DFT results

## monoclinic zirconium dioxide, (V_{O} + Nb_{Zr}) complex, charge +2, spin 1/2, on the O site with 3 Zr at a mean 2.09 Å, about C1 symmetry, nucleus: O with 1 Nb at 2.12 Å and 3 Zr at 2.16 to 2.30 Å, 2.12 Å from the atom with the most spin
r²SCAN on HSE06 geometries results
CQ(¹⁷O): -0.64 MHz
atomic spin population (Voronoi partitioning): 0.028 electrons

## clean AlN(0001)-2×2 with Al adatoms, reaction NH2N(CH3)2(g) → NH2* + N(CH3)2* (dissociative adsorption; NH2 goes to the Al rest atom and N(CH3)2 to the Al adatom) at an adatom and the nearest rest atom (bare Al and bare Al), 1.00 nm² cell
r²SCAN+rVV10 results
remark: this method missed its lab check on barriers
transition-state energy above the adsorbed reactants: 0.43 eV
ΔETS (vs. separated reactants): -1.39 eV
reverse barrier: 3.30 eV

## amorphous In-Zn mixed oxide with a molar In-to-Zn ratio of 1:2, O atom (bonded to 4 In; 2.61 Å from the defect) at interstitial H (charge +1; as a hydroxyl; nearest metals Zn at 2.2 Å, Zn at 2.5 Å, In at 2.6 Å, In at 2.6 Å and In at 2.8 Å)
r²SCAN results
remark: not checked against measurements; a learned potential made the glass; without the cell's charged background, about 0.2 eV higher per unit of positive charge; with the core hole its sign may differ
O 1s binding energy shift in the initial-state approximation, relative to the O mean in the pristine film: 0.08 eV
O 1s BE shift (initial state only, same atom, defective minus pristine): 0.14 eV

## AlN (P63mc) with B on 2.78% of the Al sites (1.3×10²¹ cm⁻³), periodic array of neutral dopants, at the undoped r2SCAN lattice, no spin-orbit coupling
TASK on r²SCAN geometries results
remark: not checked against measurements
number of free carriers per dopant atom in the host bands: 0.00

## monoclinic hafnia (space group P21/c), (V_{O} + Nb_{Hf}) complex, charge -3, spin 1, on the O site with 3 Hf at a mean 2.08 Å, about C1 symmetry, nucleus: O with 2 Hf at 1.98 to 2.05 Å and 1 Nb at 2.17 Å, 2.17 Å from the atom with the most spin
PBEsol on HSE06 geometries results
remark: the ground state is unsure
isotropic hyperfine interaction with the oxygen-17 nucleus: 2.51 MHz
A_dip(¹⁷O) (A∥ = A_iso + 2A_dip): 0.81 MHz
CQ(¹⁷O): -1.38 MHz
atomic spin population (Voronoi partitioning): 0.050 electrons

## OH-terminated α-cristobalite SiO2(101) bearing 4.9 single Si–OH groups per square nanometer, Si atom (in C4H13N2O3Si; bonded to O and 2 N, and to O of the surface) of the adsorbed product of the step O-SiH(NMe2)2* + O3 → O-Si(NMe2)2(OOOH)* (earlier: SiH(NMe2)3 binds at O-H and loses NMe2 as HNMe2), adsorbed at a surface density of 0.61 × 10¹⁴ per cm²
HSE06 ΔSCF on r²SCAN+rVV10 geometries results
remark: its lab check passed, but had no case like this; the product may have lower forms
Si 2p3/2 binding energy (referenced to the vacuum level of the adsorbate-free surface, calibrated to one measured line): 107.86 eV
ΔEB(Si 2p3/2) relative to the substrate line: -0.83 eV

## C_Ga centre near the interface of Al2O3-capped GaN(0001), distance from interface 1 1.3 Å, within GaN, (0001) Ga-face in contact with Al2O3
HSE06 results
remark: one site in one model; shallow levels aren't counted
stable defect charge at EF − EV = 0, with EV that of GaN: 1 e
lowest-energy charge state with the Fermi level at the GaN CBM: 0.00 e

## α-Al2O3(0001) hydroxylated to 15.3 bridging OH/nm², reaction O-H* + TaF5 → O-TaF4* + HF (first ligand exchange), calculated in a cell of 1.37 square nanometers
r²SCAN+rVV10 results
TS bond length of the new H-F bond: 1.08 Å
TS bond length of the new Ta-O bond: 2.11 Å
saddle-point distance R(O···H) of the bond broken in the reaction: 1.28 Å
saddle-point distance R(Ta···F) of the bond broken in the reaction: 2.32 Å

## reaction Mo(CH2CHCH2)Cp(CO)2* → Mo(CH2CHCH2)Cp(CO)* + CO* on Mo(321) precovered with 1.8 CH2CHCH2 per nm², 1.67 nm² of surface per periodic cell
harmonic transition-state theory on rev-vdW-DF2 results
remark: this method missed its lab check on clean surfaces' barriers; the layer rearranges into a higher form than its reference, and a lower one may exist; an adsorbate's ring lies on the surface, and has nearly left its metal; the search may have missed a lower arrangement of the layer; may be too fast, as any rise to the separated fragments isn't counted
decadic logarithm of the forward rate coefficient in s⁻¹ at 200 °C: 8.7
decadic logarithm of the forward rate coefficient in s⁻¹ at 300 °C: 9.5
decadic logarithm of the forward rate coefficient in s⁻¹ at 400 °C: 10.0

## amorphous Ga-Zn mixed oxide with a molar Ga-to-Zn ratio of 5:1, Ga atom (bonded to 4 O; 1.56 Å from the defect) at an O vacancy (charge +2; the missing O was bonded to 3 Ga; nearest metals Ga at 1.6 Å, Ga at 2.2 Å, Ga at 2.6 Å, Ga at 3.3 Å and Ga at 3.4 Å)
LAK on r²SCAN geometries results
remark: such values missed their lab check; a learned potential made the glass; includes a lasting rearrangement of the glass
C_Q(⁷¹Ga): 20.2 MHz

## O vacancy with 2 added H atoms near the amorphous HfO2/amorphous Al2O3 interface, 0.1 Å from interface 1 on the amorphous Al2O3 side
HSE06 results
remark: one site in one model; the passivant doesn't stay bonded at the defect; this method missed its lab check
Fermi-contact term A_iso for Al-27, atom of highest spin density, q = +3: 720.4 MHz

## amorphous Ga-Zn oxide (Ga:Zn = 1:2), Zn atom (bonded to 3 O; to 4 O without the defect; 3.92 Å from the defect) at interstitial H (charge -1; as a hydroxyl; nearest metals Zn at 2.4 Å, Zn at 2.4 Å, Zn at 2.7 Å, Zn at 2.9 Å and Ga at 3.3 Å)
r²SCAN results
remark: not checked against measurements; a learned potential made the glass; metals trap two of the electrons, and in HSE06 such forms are almost never as stable as charge +1; includes a lasting rearrangement of the glass; without the cell's charged background, about 0.2 eV higher per unit of positive charge; with the core hole its sign may differ
Zn 1s binding energy shift in the initial-state approximation, relative to the Zn mean in the pristine film: 0.70 eV
Zn 1s BE shift (initial state only, same atom, defective minus pristine): 0.68 eV

## reaction AlH3(N(CH3)3)* → AlH3* + N(CH3)3* on Ir(111) precovered with 3.1 acac per nm², 1.61 nm² cell, acac: acetylacetonate
optB88-vdW//rev-vdW-DF2 results
remark: the same calculation in rev-vdW-DF2 missed its lab check on clean surfaces' barriers; the layer has a lower arrangement that the search missed; the barrier may be far too high, as the path may not begin at the reactant's lowest pose; the layer rearranges into a higher form than its reference, and a lower one may exist; the search may have missed a lower arrangement of the layer; any barrier to entering the layer is left out; only an estimate, as no saddle converged
ETS relative to the gas-phase reactant: -1.81 eV

## decomposition of surface-bound Ni(CH2CHCH2)2 to surface-bound Ni(CH2CHCH2) and CH2CHCH2 on aluminum-terminated Ni2Al3(10-11)
r²SCAN+rVV10//rev-vdW-DF2 results
remark: this method puts whole depositions too far uphill
reaction energy with each species adsorbed separately: -0.94 eV

## H-rich nitride or polysilazane cluster SiH(NH2)2-H: Si-H bond cleavage by aqueous HF2⁻, explicit solvation by 3 further H2O, 1 mol dm⁻³ etchant, by an associative mechanism
LC-ωPBE-D3(BJ)/SMD//B3LYP-D4 results
remark: this method missed its lab check
INT3 free energy at 25 °C referenced to infinitely separated reactants (after bond scission, with a new group on the reaction center): 17.8 kJ mol⁻¹
fourth transition-state free energy with respect to infinitely separated reactants (hydrogen transfer, 25 °C): 21.3 kJ mol⁻¹
ΔGPC relative to isolated reactants (T = 25 °C): -103.5 kJ mol⁻¹

## originally adsorbate-free Si(111) in the (2×2) adatom/rest-atom reconstruction, with 10.4 Br nm⁻² added by adsorption, removal of one surface atom as SiBr3(g), simulation cell with a 1.53 nm² cross-section parallel to the surface
rev-vdW-DF2//r²SCAN+rVV10 results
remark: not checked against measurements; a rebuilt layer, which a real surface needn't reach; an upper bound
energy required for removal at the least strongly held site found, any ligands being taken from the surface: 1.97 eV

## hydroxylated bixbyite In2O3(111), with 3.4 bridging OH per nm², reaction O-H* + Si2Cl6 → O-Si(SiCl3)Cl2* + HCl (first ligand exchange; SiCl3 = trichlorosilyl), 1.78 nm² cell
HSE06-D3(BJ)//r²SCAN+rVV10 results
remark: r2SCAN+rVV10 missed its lab check on barriers; a more strongly bound state lies off this path; other bonds change too
transition-state energy relative to the adsorbed state: 0.43 eV

## Ru/GaAs(110) (single adatom, bare surface)
r²SCAN+rVV10 results
remark: this method missed its lab check on barriers; the adatom is metastable, as it's lower once it enters or rearranges the surface; it may sink or react before it hops; a lower route may have been missed; it lies within the top layers, so is no ordinary adatom; the saddle lies beneath the surface; functionals disagree on its spin
Ea for hopping along the second-fastest diffusion direction: 1.192 eV

## ordered Hf0.5Zr0.5O2 (space group P21), Rh_{Hf} defect, ordered alloy
DD-RSH-CAM results
remark: a further charge may be stable
minimum stable charge q_min: -5 e

## amorphous In-Zn mixed oxide with a molar In-to-Zn ratio of 2:1, O atom (bonded to 3 In and 1 Zn; 3.48 Å from the defect) at interstitial H (charge -1; as a hydroxyl; nearest metals In at 2.5 Å, Zn at 2.5 Å, In at 2.6 Å, In at 2.7 Å and In at 3.0 Å)
HSE06 on r²SCAN geometries results
remark: such values missed their lab check; a learned potential made the glass; it may ionize in a larger cell; metals trap two of the electrons, and in HSE06 such forms are almost never as stable as charge +1; the sign means little, as η is near 1
¹⁷O quadrupole coupling C_Q (eQV_zz/h): -2.98 MHz

## adsorbate-free Ti(0001), O atom (in C6H5CoO; bonded to C, and to 3 Ti of the surface) of the adsorbed product of the step CoCp(CO)2 → Co(C5H5)(CO)* + CO*, adsorbed at a surface density of 0.84 × 10¹⁴ per cm²
PBEsol ΔSCF on r²SCAN+rVV10 geometries results
remark: not checked against measurements; the product may have lower forms
EB(O 1s) plus adsorbate-free surface work function, minus EB of O bonded to C in gaseous CoCp(CO)2: -2.25 eV

## β-Si3N4(0001) with 6.0 NH2 and 6.0 NH per nm², reaction N-Ta(NMe2)4* + N2H4 → N-Ta(NMe2)3(NHNH2)* + HNMe2 (co-reactant's ligand exchange; following N-H* + Ta(NMe2)5 → N-Ta(NMe2)4* + HNMe2; the grafted Ta is bonded to one NH of the surface), 1.50 nm² cell
HSE06-D3(BJ)//r²SCAN+rVV10 with a ωB97M-V cluster correction results
remark: r2SCAN+rVV10 missed its lab check on barriers; a higher saddle may lie on the way
transition-state energy above the adsorbed reactants: 1.39 eV
ΔETS (vs. separated reactants): 0.87 eV
back-reaction barrier from the surface-bound products: 0.58 eV
overall energy barrier including desorption (largest rise from any state to a subsequent one): 1.39 eV

## MgO (space group Fm-3m), Li on Mg's site next to Ti on Mg's site, in its lowest form at each charge
r²SCAN results
remark: not checked against measurements
defect relaxation volume in charge state +1 at EF = E_VBM: 0.1 Å^3
relaxation volume of the defect with charge +1, electron chemical potential at the CBM: 9.9 Å^3
lower bound over defect orientations of the formation energy change per unit tensile biaxial strain in the (001) plane, charge +1, Fermi level at VBM: -6 meV/%
maximum dE_f/dε over defect orientations for biaxial tensile strain in the (001) plane, q = +1, EF at the VBM: 9 meV/%
lowest slope of formation energy vs. tensile strain among defect orientations, uniaxial stress along [110], charge +1, Fermi level at the valence band maximum: -3 meV/%
formation energy change per unit tensile strain under [110] uniaxial stress, highest value over orientations, q = +1, EF at the valence band maximum: 8 meV/%

## interstitial O near the interface of amorphous Al2O3 on bixbyite In2O3(001), 0.0 Å into the amorphous Al2O3 from interface 2, bonded to 2 Al + 1 O at charge +2, bonded to 4 In at charge -2
HSE06 results
remark: one site in one model
total spin magnetization in charge state 0: 0.00 μ_B
nearest-neighbor distance of the O atom, to O, charge state 0: 1.436 Å
q_IAO(O), charge state 0: -0.43 e

## CH2CH(CH)O* + O* -> CHCH(CH)O* + OH* on Rh (100)
optB88-vdW//rev-vdW-DF2 results
remark: not checked against measurements
reaction energy with each species adsorbed separately: 0.11 eV

## conversion of 5 Ti(C6H6)2 and 12 SiHCl3 gas molecules into one formula unit of solid Ti5Si3 plus 10 C6H6, 9 SiCl4 and 6 H2 in the gas phase
optB88-vdW//rev-vdW-DF2 results
remark: this method missed its lab check, putting depositions too far uphill
electronic energy of reaction: -5.44 eV
ΔG_rxn (200 °C, each gas at 1 bar): -9.50 eV
ΔG_rxn (300 °C, each gas at 1 bar): -10.32 eV
ΔG_rxn (400 °C, each gas at 1 bar): -11.13 eV

## Al8SbAs7 (space group F-43m), C on As's site, an ordered alloy, on the 24g site with 4 Al neighbours at a mean 2.47 Å, in the growth that favours it most, with chemical potentials relative to the elements of 0 eV for C and -0.86 eV for As
r²SCAN with HSE06 band edges + a hydrogenic model with r²SCAN's band mass results
remark: not checked against measurements
charge-state 0 formation energy (EF at the VB maximum): 2.00 eV

## glassy GeSe, reaction Ge-Ge + H2S → Ge-SH + H-Ge of one molecule with one Ge-Ge bond, at one 2.59 Å bond picked for a low transition state, with the attacked Ge bonded to 3 Se and 1 Ge, and the leaving Ge to 2 Se and 2 Ge at angles of 95°, 100° and 168° to the bond, in the product
r²SCAN+rVV10 results
remark: a learned potential made the glass; other bonds change too
r(Ge_attacked···Ge_leaving): 3.47 Å
Ge–S distance (attacked atom to the molecule's S): 2.69 Å
distance between the S of the molecule and the transferred H: 2.60 Å
distance between the leaving Ge and the transferred H: 1.54 Å

## wet chemical oxidation of the Si-Si bond in silicon (cluster model SiHF2-SiH3) by aqueous ClO⁻, with 3 extra water molecules treated explicitly, 1 mol L⁻¹ etchant, oxidation via a multistep mechanism
ωB97M-V/SMD//B3LYP-D4 results
remark: this method missed its lab check; the vibrations don't confirm a saddle
ΔE‡_el (separated reactants → TS1, Si-O bond formation): -36.5 kJ mol⁻¹

## ferroelectric Pca2_1 Hf0.5Zr0.5O2(001) film sandwiched between V(110) electrodes under short-circuit conditions, 8 cation planes thick, ordered alloy, bcc V strained to fit the film, abrupt single-domain model, polarization counted from cubic fluorite, polarized from bottom to top, with one O moved from the film's outermost layer into the electrode at the top interface, one per 79 Å², neutral cell
r²SCAN+rVV10 results
remark: not checked against measurements
distance from the vacancy to the nearest Zr atom after relaxation: 2.54 Å
distance from the vacancy to the nearest V atom after relaxation: 1.54 Å
distance from the vacancy to the nearest O atom after relaxation: 2.32 Å
distance from the vacancy to the nearest Hf atom after relaxation: 1.93 Å
relaxed d_min(O–V) for the moved O: 1.91 Å

## t-Hf0.5Zr0.5O2:Ag (P42/nmc) with 6.25% Ag on the cation sublattice and 4.69% charge-compensating V_O on the O sublattice, fully relaxed, single Hf15Zr15Ag2O61 SQS
LDA results
remark: not checked against measurements; the tetragonal cell is distorted, and is tetragonal only on average
pseudocubic short-axis length: 5.051 Å
intermediate pseudocubic lattice constant: 5.051 Å
max(apc, bpc, cpc): 5.095 Å

## amorphous Ga-Zn mixed oxide with a molar Ga-to-Zn ratio of 1:1, O atom (bonded to 3 Ga; 2.56 Å from the defect) at interstitial H (charge -1; as a hydroxyl; nearest metals Zn at 2.5 Å, Ga at 2.6 Å, Ga at 2.6 Å, Zn at 2.7 Å and Zn at 2.9 Å)
HSE06 on r²SCAN geometries results
remark: such values missed their lab check; a learned potential made the glass; metals trap two of the electrons
¹⁷O quadrupole coupling C_Q (eQV_zz/h): 6.38 MHz